Simulation summary

formula & system & method & remark & soft-mode share of the ionic permittivity along a \\
\hline
rutile TiO$_2$ with 2 Gd_Ti and 1 V_O per 12-f.u. cell & energetically most favorable arrangement found, stress-free (P1), referred to the ideal rutile cell with a ≤ b & LDA & the same calculation in r2SCAN+rVV10 missed its lab check; the rutile cell is partly reconstructed; the rutile cell can't hold a distortion that may lower it; the cell is polar, so this may be a frozen ferroelectric's response; undoped rutile TiO2 comes out much too soft & 0.07 \\